First-principles data

1. NaDySe2 [R-3m], interstitial H: DD-RSH-CAM (remark: 4f levels left out) transition level above valence band (+1/-1) 1.86 eV, transition level below conduction band (+1/-1) 1.24 eV
2. HgCd3Te4 (mercury cadmium telluride) [P-4m2], lithium replacing mercury: HSE06 hybrid DFT (remark: further charges may be stable) transition level above valence band (+1/-1) 0.04 eV, transition level below conduction band (+1/-1) 1.08 eV
3. Mg3TeO6 [R3], O vacancy, site 9b at 0.05 0.37 0.28: HSE06 hybrid DFT (remark: further charges may be stable) transition level above valence band (+2/+1) 2.39 eV, transition level below conduction band (+2/+1) 2.65 eV, transition level above valence band (+1/0) 2.76 eV, transition level below conduction band (+1/0) 2.28 eV
4. chalcopyrite-type CuPN2, zinc replacing copper: HSE06 hybrid DFT transition level above valence band (+1/0) 3.23 eV, transition level below conduction band (+1/0) 0.05 eV
5. Li2C6H4O8S2·2H2O [P-1], chlorine replacing oxygen, 2i site at (0.11, 0.86, 0.65): r2SCAN+rVV10 with HSE06 band edges transition level above valence band (+1/0) 2.08 eV, transition level below conduction band (+1/0) 2.10 eV, transition level above valence band (0/-1) 2.87 eV, transition level below conduction band (0/-1) 1.31 eV
6. HfSiO4 [I41/amd], La on Hf's site next to a vacancy of O: PBE0 transition level above valence band (+2/+1) 0.52 eV, transition level above valence band (+1/-1) 4.08 eV, transition level above valence band (-1/-2) 7.01 eV, transition level above valence band (-2/-3) 7.63 eV
7. quartz-type GeO2, nitrogen replacing oxygen adjacent to nitrogen replacing oxygen: PBE0 (remark: the host may rearrange around N_O–N_O(+2)) transition level above valence band (+2/+1) 2.06 eV
8. α-quartz SiO2 [P3_221], fluorine at an interstitial site adjacent to aluminum replacing silicon: r2SCAN meta-GGA (remark: Al_Si–F_i can rearrange into a lower defect) transition level above valence band (-1/-2) 2.76 eV